{"formula": "the gas-phase reaction HfCl4 + Si(OH)(OSiH3)3 → Hf(OH)Cl3 + SiCl(OSiH3)3", "case": "second reactant: a molecular model of a lone silanol; surface modeled: silica", "xc": "ωB97M-V//ωB97X-D3(BJ)", "remark": "not checked against measurements", "Gibbs energy of reaction at 100 °C and 1 bar [kJ/mol]": 17.5, "Gibbs energy of reaction at 200 °C and 1 bar [kJ/mol]": 16.3, "Gibbs energy of reaction at 300 °C and 1 bar [kJ/mol]": 15.0, "Gibbs energy of reaction at 400 °C and 1 bar [kJ/mol]": 13.6}
{"formula": "gas-phase ligand exchange Pt(MeCp)(CH3)3 + Zn(C2H5)2 → Pt(C2H5)(MeCp)(CH3)2 + Zn(C2H5)(CH3)", "xc": "ωB97M-V//ωB97X-D3(BJ)", "remark": "not checked against measurements", "Gibbs energy of reaction at 100 °C and 1 bar [kJ/mol]": -20.3, "Gibbs energy of reaction at 200 °C and 1 bar [kJ/mol]": -20.3, "Gibbs energy of reaction at 300 °C and 1 bar [kJ/mol]": -20.4, "Gibbs energy of reaction at 400 °C and 1 bar [kJ/mol]": -20.5}